Computed values

At the DFT-LDA level, the (001) face of intermetallic TiNiAl2 in #63 (15.6-Å-thick slab) (remark: doubtful: it includes the strain energy of another functional's geometry) shows a surface energy σ of 2.5 J/m^2. At the PET-OMat-S (machine-learned potential) level, the (010) face of Y3Ag2Si4 (yttrium silver silicide) in #12 (6.3-Å-thick slab) shows a surface energy σ of 1.2 J/m^2. At the HSE06 hybrid DFT level, Y3InO in P63/mmc shows a density of states within about 0.4 eV of the Fermi energy of 0.745 states/eV per atom. According to HSE06 hybrid DFT, As4Cd5Cs2P2Zn3 in #42 has a theoretical bandgap energy of 0.9 eV. According to r2SCAN meta-GGA, HfTiV2O8 in Cmmm has a volume per atom of 11 Å³/atom. At the HSE06 hybrid DFT level, the (100) face of La2FeAlO6 (lanthanum iron aluminum oxide) in #87 (10.8-Å-thick slab) (remark: not the ground state) shows a theoretical bandgap energy of 3.3 eV. At the HISS level, the (11-20) face of intermetallic ScCuIn in #194 (4.5-Å-thick slab) shows a theoretical bandgap energy of 0.0 eV. At the Stillinger-Weber (force field) level, Cd2HgSeTe2 in #8 shows a K_0 of 46 GPa.